Computed values

[rev-vdW-DF2] Ta(N(CH3)2) adsorbed on N-terminated ε-TaN(10-11): minimum bond length from adsorbed-species tantalum to surface nitrogen = 2.01 Å, minimum Ta(ads)-Ta(surf) bond distance = 2.86 Å, adsorbate Ta–N bond length = 1.99 Å, largest C-N bond length inside the adsorbate = 1.46 Å